orthorhombic YMgAlSe₄ [Imma], magnesium-on-yttrium antisite (MgY) by r²SCAN+rVV10 with HSE06 band edges (remark: further charges may be stable) -> number of unpaired electrons per defect of charge 0 1, number of unpaired electrons per defect of charge -1 0.00
beta-Li3TaO4 [C2/c], Ta on Li's site, site 8f at 0.04 0.1 0.13 by r²SCAN with HSE06 band edges (remark: further charges may be stable) -> number of unpaired electrons per defect of charge -3 1, number of unpaired electrons per defect of charge -4 0.00
rhombohedral CdPdF₆ [R3̄], missing fluorine atom (VF) by r²SCAN with HSE06 band edges -> number of unpaired electrons per defect of charge +1 0.00, number of unpaired electrons per defect of charge 0 1, number of unpaired electrons per defect of charge -1 0.00
Sr2GeSe4 [Ama2], Se on Ge's site by r²SCAN+rVV10 with HSE06 band edges -> number of unpaired electrons per defect of charge +2 0.00, number of unpaired electrons per defect of charge +1 1, number of unpaired electrons per defect of charge 0 0.00, number of unpaired electrons per defect of charge -1 1, number of unpaired electrons per defect of charge -2 0.00
rhombohedral AuOF [R3̄], missing fluorine atom (VF) by r²SCAN with HSE06 band edges -> number of unpaired electrons per defect of charge +1 0.00, number of unpaired electrons per defect of charge 0 1, number of unpaired electrons per defect of charge -1 0.00
tetragonal ordered CdSe₀.₅S₀.₅ [P4̄m2], sulfur interstitial (Sᵢ) by r²SCAN+rVV10 with HSE06 band edges -> number of unpaired electrons per defect of charge +1 1, number of unpaired electrons per defect of charge 0 0.00
tetragonal ScGeSbO₆ [P4₂nm], missing antimony atom (VSb) by r²SCAN with HSE06 band edges -> number of unpaired electrons per defect of charge -4 1, number of unpaired electrons per defect of charge -5 0.00
rhombohedral Y₂ScInS₆ [R3], tin substitutional on indium (SnIn) by r²SCAN with HSE06 band edges -> number of unpaired electrons per defect of charge +1 0.00, number of unpaired electrons per defect of charge 0 1, number of unpaired electrons per defect of charge -1 0.00
trigonal BaAg₂S₂ [P3̄m1], sulfur interstitial (Sᵢ) by r²SCAN with HSE06 band edges -> number of unpaired electrons per defect of charge +1 1, number of unpaired electrons per defect of charge 0 0.00, number of unpaired electrons per defect of charge -2 0.00
orthorhombic CsTaB₂O₆ [Pmn2₁], titanium substitutional on tantalum (TiTa) by r²SCAN with HSE06 band edges (remark: further charges may be stable) -> number of unpaired electrons per defect of charge +1 0.00, number of unpaired electrons per defect of charge 0 1, number of unpaired electrons per defect of charge -1 0.00
monoclinic AgCuGa₂Te₂Se₂ [C2], missing gallium atom (VGa), Wyckoff site 2b, x = 0, y = 0.27, z = 0.5 by r²SCAN+rVV10 with HSE06 band edges (remark: further charges may be stable) -> number of unpaired electrons per defect of charge -2 1, number of unpaired electrons per defect of charge -3 0.00
wadeite (K₂ZrSi₃O₉), aluminum substitutional on zirconium (AlZr) by r²SCAN with HSE06 band edges (remark: further charges may be stable) -> number of unpaired electrons per defect of charge 0 1, number of unpaired electrons per defect of charge -1 0.00